First-principles data

formula, space group, system, theory, calculated energy band gap [eV]
Ca3GaO, #221, +1.6% (001) biaxial strain, HSE06, 0.00